First-principles data

r2SCAN+D3(BJ) predicts that V_Al^{0} in Ti2ZnAl [#123] (supercell size: 32 atoms, reference: pure elements) has a formation energy of 3.31 eV.
PET-OMat-S (machine-learned potential) gives a neutral B vacancy in Co5B2Si [Fmmm] (32-atom cell, from the pure elements) a formation energy of 1.29 eV.
MACE-MPA-0 (machine-learned potential) predicts that a neutral Au-on-Zn antisite in Mg2Sc2Au3Zn [P-4m2] (32-atom cell, from the pure elements) has a formation energy of -0.85 eV.
MS1 predicts that Y_Ag^{0} (6-fold site) in YAg5 [#216] (24-atom simulation cell, Ag-rich chemical potentials) (remark: doubtful: it includes the strain energy of another functional's geometry) has a formation energy of 1.64 eV.